| Crystal | Space group | System | Theory | Average DOS within approximately ±0.2 eV of the Fermi level [states/eV per atom] |
|---|---|---|---|---|
| Al2Ga2N3As | P3m1 | -3.6% uniaxial strain along [0001], other dimensions held | LAK | 0.055 |
| Zr4Nb5 | P-3m1 | on the lattice of Ta4Nb5 | GGA-PBEsol | 1.707 |
| Pt<sub>2</sub>NiSi<sub>3</sub> | No. 160 | - | revTPSS | 0.387 |
| HfTa2SiC4 | P3m1 | - | GGA-PBEsol | 0.202 |